First-principles data

When interstitial H in amorphous In-Ga-Zn-O with an In:Ga:Zn atomic ratio of 2:2:1 (168-atom supercell, sample 2) is calculated with HSE06 + transition-state theory with r2SCAN prefactors (remark: a learned potential made the glass; the activation energy is too high, to judge by measurements), the lg(D<sub>0</sub> / cm² s⁻¹), charge state +1, Arrhenius fit over 100–400 °C is -0.9.

We ran rev-vdW-DF2 on an ordered monolayer of the thiol C11H24OS (R-SH → RS* + ½ H2, R = 11-hydroxyundecyl) on bare Ta(110) surface (3.72 molecules/nm², 2 per cell) (remark: not checked against measurements) and found that its monolayer formation energy per molecule from the uncoated substrate and the vapor (negative values favorable) is -3.75 eV, its area-normalised energy of reaction between the uncoated substrate and the vapour (negative when exothermic) is -14.0 eV/nm² and its φ (uncoated substrate) is 5.06 eV.

We ran r2SCAN+rVV10 on one Ca atom on free-standing monolayer 1T-TiS2 with one S vacancy in the upper face (where it lands from above) and found that its Bader charge of Ca is 1.55 e, its nearest-neighbour Ca–S distance is 2.66 Å and its nearest-neighbour Ca–Ti distance is 3.30 Å.

We ran HSE06 on r2SCAN+rVV10 geometries on wurtzite AlN with Y on 8.33% of the cation sites ((0001) film at +3% biaxial strain, one quasi-random Al44Y4N48 cell, lowest unconstrained path found for polarization reversal in 48 formula units) (remark: not checked against measurements) and found that its ΔE<sub>sw</sub> (switching barrier) is 59.7 meV per formula unit.

We ran HSE06 on N on O's site next to N on O's site in InGaZnO4 (space group P2/m) (Ga and Zn ordered in rows, charge +2, spin 1, on the O site with 2 Ga and 2 Zn at a mean 1.99 Å and the O site with 3 In and 1 Zn at a mean 2.12 Å, about C1 symmetry, nucleus: O with 2 Ga at 1.85 to 2.13 Å and 2 Zn at 2.03 to 2.04 Å, 4.04 Å from the atom with the most spin) (remark: the ground state is unsure) and found that its ¹⁷O isotropic hyperfine coupling constant is -3.52 MHz, its anisotropic part b of the ¹⁷O hyperfine interaction (A∥ = a<sub>iso</sub> + 2b) is -0.90 MHz, its ¹⁷O quadrupole coupling constant is -2.78 MHz, its η<sub>Q</sub> is 0.24, its spin density integrated over the atom's Voronoi cell is 0.013 electrons and its spin-up minus spin-down s occupation in the atom's PAW sphere is 0.001 electrons.

When subsurface F migration toward the (10-10) surface of Ru (F areal density 1.4 nm⁻², from the energetically preferred site 2.15–4.3 Å below the surface to that in the top 2.15 Å) is calculated with BEEF-vdW + harmonic transition-state theory on rescaled rev-vdW-DF2 geometries and vibrations (remark: not checked against measurements), the log₁₀ k (T = 200 °C, k in s⁻¹) is 3.7, the log₁₀ k (T = 300 °C, k in s⁻¹) is 5.3 and the log₁₀ k (T = 400 °C, k in s⁻¹) is 6.4.

We ran LC-ωPBE-D3(BJ)/SMD//B3LYP-D4 on the aqueous cleavage of the Ge-O bond of Ge(OH)F2-OSiH3 (a cluster model of SiGe's oxide) by H2O2 (keeping its O-O bond) (3 further explicit waters, etchant at 1 mol/L, associative path) (remark: this method missed its lab check) and found that its reactant-complex free energy at 25 °C, referenced to the free reactants is 25.2 kJ/mol, its G(first intermediate, adduct) − G(separated reactants) at 25 °C is 16.7 kJ/mol, its Gibbs free energy of the second intermediate (adduct) relative to the separated reactants at 25 °C is 16.4 kJ/mol, its free energy of the Ge–O bond-forming transition state TS3 relative to the isolated reactants at 25 °C is 34.3 kJ/mol, its free energy of adduct intermediate IM3 with respect to the isolated reactants at 25 °C is 20.7 kJ/mol and its fourth transition-state free energy with respect to infinitely separated reactants (hydrogen transfer, 25 °C) is 28.9 kJ/mol.

We ran HISS on a Si dangling bond (backed by three Si) with added Cl near the interface of HfSiO4 on Si(001) (0.6 Å into the Si from interface 2, the lower (001) face of Si against HfSiO4) (remark: one site in one model; shallow levels aren't counted; a lower structure may be missing) and found that its stable charge q for E<sub>V</sub> ≤ E<sub>F</sub> ≤ E<sub>C</sub> of Si is 0.00 e.